| Crystal | Symmetry | Case | Method | Remark | Result |
|---|---|---|---|---|---|
| LiPt6Pd | P4/mmm | - | PBE | - | ΔHf -0.2 eV/atom |
| In2GaP2As | Imm2 | - | PBEsol | - | ΔHf -0.2 eV/atom |
| K2VNbO6 | P4/mmm | - | PET-OMat-S (machine-learned potential) | without LO-TO splitting | highest Γ-point phonon frequency 731 cm-1 |
| Cd2SiMoO7 | Cm | -2% uniaxial strain along [010] | PBEsol | - | lattice parameter a 6.639 angstrom; cell parameter along the b axis 8.965 angstrom; c 5.111 angstrom; crystal density 5.104 g/cm^3; nearest-neighbor distance averaged over all atoms 1.796 angstrom; minimum first-shell distance around Mo 1.774 angstrom |
| ScGe2SbTe5 | P3m1 | - | GLLB-SC | - | calculated smallest direct gap 0.711 eV |
| ZnInGaTe4 | No. 5 | - | WC | doubtful | average electron effective mass 0.09 mₑ |
| Cd2ZnSeTe2 | No. 44 | - | GLLB-SC | - | average electron effective mass 0.09 mₑ |
| ordered Mg0.125Cd0.875O | No. 156 | - | HSE03 | - | calculated smallest direct gap 0.893 eV |
| NbWMoSi6 | Fmm2 | +1.2% biaxial strain in the (001) plane | r2SCAN | - | mean atomic volume 14 Å3/atom |
| CsRb3F2Br2 | No. 139 | - | HSE06@PBE | - | calculated energy gap 5.8 eV |
| SrCaF4 | Fd-3m | - | PBEsol | - | energy relative to the ordered R-3m structure 0.216 meV atom⁻¹ |
| InAlO3 | No. 140 | - | LDA | - | ΔHf -2.4 eV/atom |
| vacancy-ordered double perovskite Cs2WCl6 | - | - | PBE | - | incompressibility 9 GPa |
| PbPd2O3 | No. 65 | pressure: 12 GPa | PBEsol | - | density of states within about 0.2 eV of the Fermi energy 0.673 states/eV per atom |
| Eu3GaO | Pm-3m | +3% uniaxial strain along [111] | PBE | - | lattice parameter a 4.976 angstrom; crystal density 7.305 g/cm^3; nearest-neighbor distance averaged over all atoms 2.685 angstrom; minimum first-shell distance around Eu 2.488 angstrom; longest Eu bond length in the first coordination shell 2.488 angstrom; strain averaged over the two transverse directions -0.757 % |
| wurtzite AlN | No. 186 | +1% axial strain in the [0001] direction | MEAM (force field) | - | E(ε) − E(0) 0.794 meV atom⁻¹; stress along the uniaxial loading direction (positive for tension) 2.468 GPa |